Computed values

ScTi3N4 [Pm-3m], on the lattice of ScAl3N4 / DFT-PBEsol / average distance from each atom to its closest neighbor 2.094 Å / mean distance d_avg of the 6 nearest atoms from the Ti site 2.094 Å
Ge2As2Te5 [P-3m1], +1% uniaxial strain along [11-20], other dimensions held / rev-vdW-DF2 / average distance from each atom to its closest neighbor 2.915 Å / minimum first-shell distance around Ge 2.955 Å / longest Ge–X distance (X = first-shell neighbor) 2.997 Å
ordered Cd₀.₅Zn₀.₅O [R3m, rhombohedral], applied [11-20]–[0001] shear of +1.12% / DFT-PBEsol / average distance from each atom to its closest neighbor 2.017 Å / minimum first-shell distance around Zn 1.937 Å / longest Zn–X distance (X = first-shell neighbor) 2.032 Å
Nb₂VCN₂ [P-6m2, hexagonal], at the lattice parameters of TaNb₂CN₂ / DFT-PBEsol / average distance from each atom to its closest neighbor 2.200 Å / mean distance d_avg of the 6 nearest atoms from the V site 2.152 Å